TaNbCo6 (space group P-6m2), neutral Co vacancy (site 1 of 2), 24-atom cell, from the pure elements | PBE (remark: doubtful: it includes the strain energy of another functional's geometry) | defect formation energy 1.71 eV
SrPbCuO3(100) surface (space group Imm2), d_slab = 3.5 Å | PBEsol | work function 2.52 eV